Simulation summary

Task: estimate the r2SCAN meta-GGA result for tetragonal Ba3Sc2O6 (I4/mmm).
Answer: n-type DOS effective mass 2.1 m0, Nc at 300 K 7.4e+19 cm⁻³, energy separation between the two lowest conduction bands 2.14 eV, hole effective mass 1.6 m0, hole DOS effective mass 2.7 m0 and valence-band effective DOS at 300 K 1.1e+20 cm⁻³

Task: estimate the r2SCAN meta-GGA result for trigonal Zn5Se4S (P3m1).
Answer: n-type DOS effective mass 0.15 m0, Nc at 300 K 1.5e+18 cm⁻³, energy separation between the two lowest conduction bands 0.34 eV, hole effective mass 1.1 m0, hole DOS effective mass 1.5 m0 and valence-band effective DOS at 300 K 4.8e+19 cm⁻³

Q: What does r2SCAN+rVV10 give for monoclinic Tl2SeS4 (C2/m)?
A: The n-type DOS effective mass is 0.55 m0, the Nc at 300 K is 1e+19 cm⁻³, the energy separation between the two lowest conduction bands is 0.39 eV, the hole effective mass is 0.41 m0, the hole DOS effective mass is 1.1 m0 and the valence-band effective DOS at 300 K is 3.1e+19 cm⁻³.

Task: estimate the r2SCAN meta-GGA result for cubic Ca2AuAs (Fm-3m).
Answer: n-type DOS effective mass 1.6 m0, Nc at 300 K 4.8e+19 cm⁻³, energy separation between the two lowest conduction bands 0.15 eV, hole effective mass 0.12 m0, hole DOS effective mass 0.44 m0 and valence-band effective DOS at 300 K 7.3e+18 cm⁻³

Task: estimate the r2SCAN+U result for VOF (Pnma).
Answer: n-type DOS effective mass 7.2 m0, Nc at 300 K 4.9e+20 cm⁻³, energy separation to the next conduction band of the same spin 0.00 eV, E_CBM(opposite spin) − E_CBM 1.18 eV, hole effective mass 3.9 m0 and hole DOS effective mass 4.6 m0

Q: What does r2SCAN+rVV10 give for rhombohedral K2Hf(OH)6 (R-3)?
A: The n-type DOS effective mass is 0.47 m0, the Nc at 300 K is 8.2e+18 cm⁻³, the energy separation between the two lowest conduction bands is 0.71 eV, the hole effective mass is 7.3 m0, the hole DOS effective mass is 21 m0 and the valence-band effective DOS at 300 K is 2.3e+21 cm⁻³.

Task: estimate the r2SCAN meta-GGA result for triclinic Li2Sr6Cr2ON8 (P-1).
Answer: n-type DOS effective mass 2.9 m0, Nc at 300 K 1.2e+20 cm⁻³, energy separation between the two lowest conduction bands 0.05 eV, hole effective mass 3.0 m0, hole DOS effective mass 5.2 m0 and valence-band effective DOS at 300 K 2.9e+20 cm⁻³

Task: estimate the r2SCAN+rVV10 result for Na2BaGeTe4 (I-42m).
Answer: n-type DOS effective mass 0.32 m0, Nc at 300 K 4.5e+18 cm⁻³, energy separation between the two lowest conduction bands 2.29 eV, hole effective mass 0.63 m0, hole DOS effective mass 0.68 m0 and valence-band effective DOS at 300 K 1.4e+19 cm⁻³

Task: estimate the r2SCAN meta-GGA result for rhombohedral Na4Y3ScS8 (R-3m).
Answer: n-type DOS effective mass 0.82 m0, Nc at 300 K 1.8e+19 cm⁻³, energy separation between the two lowest conduction bands 0.05 eV, hole effective mass 0.95 m0, hole DOS effective mass 1.9 m0 and valence-band effective DOS at 300 K 6.6e+19 cm⁻³

Q: What does r2SCAN+rVV10 give for rhombohedral Ge4TeSe3 (R3m)?
A: The n-type DOS effective mass is 0.37 m0, the Nc at 300 K is 5.7e+18 cm⁻³, the energy separation between the two lowest conduction bands is 0.00 eV, the hole effective mass is 0.47 m0, the hole DOS effective mass is 1.3 m0 and the valence-band effective DOS at 300 K is 3.8e+19 cm⁻³.

Q: What does r2SCAN+rVV10 give for CsInSnI4 (I4mm)?
A: The n-type DOS effective mass is 0.74 m0, the Nc at 300 K is 1.6e+19 cm⁻³, the energy separation between the two lowest conduction bands is 0.00 eV, the hole effective mass is 0.13 m0, the hole DOS effective mass is 0.46 m0 and the valence-band effective DOS at 300 K is 7.8e+18 cm⁻³.

Task: estimate the r2SCAN+rVV10 result for RbNbCl6 (C2/c).
Answer: n-type DOS effective mass 4.8 m0, Nc at 300 K 2.6e+20 cm⁻³, energy separation between the two lowest conduction bands 0.00 eV, hole effective mass 6.5 m0, hole DOS effective mass 17 m0 and valence-band effective DOS at 300 K 1.8e+21 cm⁻³

Task: estimate the r2SCAN meta-GGA result for RaCe2MnS5 (I4/mcm).
Answer: n-type DOS effective mass 0.69 m0, Nc at 300 K 1.4e+19 cm⁻³, energy separation to the next conduction band of the same spin 0.16 eV, E_CBM(opposite spin) − E_CBM 0.32 eV, hole effective mass 34 m0 and hole DOS effective mass 9.2 m0

Task: estimate the r2SCAN+U result for monoclinic Li3CoMnO6 (C2).
Answer: n-type DOS effective mass 4.5 m0, Nc at 300 K 2.4e+20 cm⁻³, energy separation to the next conduction band of the same spin 0.23 eV, E_CBM(opposite spin) − E_CBM 0.70 eV, hole effective mass 2.4 m0 and hole DOS effective mass 2.4 m0

Q: What does r2SCAN meta-GGA give for CdAlIO6 (P-31c)?
A: The n-type DOS effective mass is 0.38 m0, the Nc at 300 K is 6e+18 cm⁻³, the energy separation between the two lowest conduction bands is 0.96 eV, the hole effective mass is 5.1 m0, the hole DOS effective mass is 12 m0 and the valence-band effective DOS at 300 K is 1.1e+21 cm⁻³.

Q: What does r2SCAN meta-GGA give for triclinic Cu2RhTeO6 (P-1)?
A: The n-type DOS effective mass is 3.7 m0, the Nc at 300 K is 1.8e+20 cm⁻³, the energy separation to the next conduction band of the same spin is 0.06 eV, the E_CBM(opposite spin) − E_CBM is 0.57 eV, the hole effective mass is 4.9 m0 and the hole DOS effective mass is 4.9 m0.

Q: What does r2SCAN meta-GGA give for RbVO3 (Pbcm)?
A: The n-type DOS effective mass is 7.0 m0, the Nc at 300 K is 4.7e+20 cm⁻³, the energy separation between the two lowest conduction bands is 0.00 eV, the hole effective mass is 6.0 m0, the hole DOS effective mass is 11 m0 and the valence-band effective DOS at 300 K is 9.1e+20 cm⁻³.

Task: estimate the r2SCAN meta-GGA result for orthorhombic Sr2ZnTiS5 (Cmc2_1).
Answer: n-type DOS effective mass 2.5 m0, Nc at 300 K 1e+20 cm⁻³, energy separation between the two lowest conduction bands 0.00 eV, hole effective mass 1.1 m0, hole DOS effective mass 1.5 m0 and valence-band effective DOS at 300 K 4.8e+19 cm⁻³

Task: estimate the r2SCAN+rVV10 result for monoclinic Tl2PbThSe4 (P2/m).
Answer: n-type DOS effective mass 0.43 m0, Nc at 300 K 7e+18 cm⁻³, energy separation between the two lowest conduction bands 0.07 eV, hole effective mass 0.33 m0, hole DOS effective mass 0.47 m0 and valence-band effective DOS at 300 K 8.1e+18 cm⁻³

Q: What does r2SCAN+U give for Co4Nb2O9 (P-3c1)?
A: The n-type DOS effective mass is 9.4 m0, the Nc at 300 K is 7.2e+20 cm⁻³, the energy separation to the next conduction band of the same spin is 0.00 eV, the hole effective mass is 22 m0, the hole DOS effective mass is 22 m0 and the valence-band effective DOS at 300 K is 2.5e+21 cm⁻³.

Q: What does r2SCAN+U give for monoclinic ZnCoP2O7 (P2_1/c)?
A: The n-type DOS effective mass is 26 m0, the Nc at 300 K is 3.3e+21 cm⁻³, the energy separation to the next conduction band of the same spin is 0.08 eV, the hole effective mass is 37 m0, the hole DOS effective mass is 13 m0 and the valence-band effective DOS at 300 K is 1.1e+21 cm⁻³.

Task: estimate the r2SCAN meta-GGA result for tetragonal RbCuCl2F (I4/mcm).
Answer: n-type DOS effective mass 6.1 m0, Nc at 300 K 3.8e+20 cm⁻³, energy separation to the next conduction band of the same spin 0.00 eV, hole effective mass 1.2 m0, hole DOS effective mass 1.2 m0 and valence-band effective DOS at 300 K 3.4e+19 cm⁻³

Task: estimate the r2SCAN meta-GGA result for cubic Na10CaSn12 (I-43m).
Answer: n-type DOS effective mass 2.4 m0, Nc at 300 K 9.5e+19 cm⁻³, energy separation between the two lowest conduction bands 0.26 eV, hole effective mass 1.0 m0, hole DOS effective mass 4.7 m0 and valence-band effective DOS at 300 K 2.6e+20 cm⁻³

Task: estimate the r2SCAN+rVV10 result for C11H15N3O5 (P-1).
Answer: n-type DOS effective mass 4.9 m0, Nc at 300 K 2.7e+20 cm⁻³, energy separation between the two lowest conduction bands 0.19 eV, hole DOS effective mass 22 m0, valence-band effective DOS at 300 K 2.6e+21 cm⁻³ and energy separation between the two highest valence bands 0.00 eV

Task: estimate the r2SCAN+rVV10 result for C13H13ClO5 (C2).
Answer: n-type DOS effective mass 16 m0, Nc at 300 K 1.6e+21 cm⁻³, energy separation between the two lowest conduction bands 0.03 eV, hole effective mass 25 m0, hole DOS effective mass 15 m0 and valence-band effective DOS at 300 K 1.4e+21 cm⁻³

Q: What does r2SCAN meta-GGA give for trigonal K3Tl(SeO3)2 (P-3)?
A: The n-type DOS effective mass is 2.9 m0, the Nc at 300 K is 1.3e+20 cm⁻³, the energy separation between the two lowest conduction bands is 0.00 eV, the hole effective mass is 0.93 m0, the hole DOS effective mass is 1.0 m0 and the valence-band effective DOS at 300 K is 2.5e+19 cm⁻³.

Q: What does r2SCAN meta-GGA give for Na5EuNbP4 (Cc)?
A: The n-type DOS effective mass is 0.58 m0, the Nc at 300 K is 1.1e+19 cm⁻³, the energy separation to the next conduction band of the same spin is 0.57 eV, the E_CBM(opposite spin) − E_CBM is 0.25 eV, the hole DOS effective mass is 17 m0 and the valence-band effective DOS at 300 K is 1.7e+21 cm⁻³.

Task: estimate the r2SCAN+rVV10 result for monoclinic K3PuSb2Te6 (C2/m).
Answer: n-type DOS effective mass 10 m0, Nc at 300 K 7.9e+20 cm⁻³, energy separation to the next conduction band of the same spin 0.00 eV, hole effective mass 19 m0, hole DOS effective mass 13 m0 and valence-band effective DOS at 300 K 1.2e+21 cm⁻³

Q: What does r2SCAN meta-GGA give for triclinic SrGe2O5 (P-1)?
A: The n-type DOS effective mass is 0.35 m0, the Nc at 300 K is 5.2e+18 cm⁻³, the energy separation between the two lowest conduction bands is 2.42 eV, the hole effective mass is 3.5 m0, the hole DOS effective mass is 6.6 m0 and the valence-band effective DOS at 300 K is 4.3e+20 cm⁻³.

Task: estimate the r2SCAN+rVV10 result for orthorhombic Sr2LaGaSe5 (Cmc2_1).
Answer: n-type DOS effective mass 0.30 m0, Nc at 300 K 4.2e+18 cm⁻³, energy separation between the two lowest conduction bands 0.50 eV, hole effective mass 1.0 m0, hole DOS effective mass 1.5 m0 and valence-band effective DOS at 300 K 4.5e+19 cm⁻³

Q: What does r2SCAN meta-GGA give for monoclinic Ra2SrNpO6 (P2_1/c)?
A: The n-type DOS effective mass is 20 m0, the Nc at 300 K is 2.2e+21 cm⁻³, the energy separation to the next conduction band of the same spin is 0.00 eV, the hole DOS effective mass is 33 m0, the valence-band effective DOS at 300 K is 4.8e+21 cm⁻³ and the VB1–VB2 splitting in the spin channel of the VBM is 0.00 eV.

Task: estimate the r2SCAN+rVV10 result for orthorhombic RbLiPaS3 (Cmcm).
Answer: n-type DOS effective mass 11 m0, Nc at 300 K 9.1e+20 cm⁻³, energy separation to the next conduction band of the same spin 0.00 eV, hole DOS effective mass 25 m0, valence-band effective DOS at 300 K 3.2e+21 cm⁻³ and VB1–VB2 splitting in the spin channel of the VBM 0.00 eV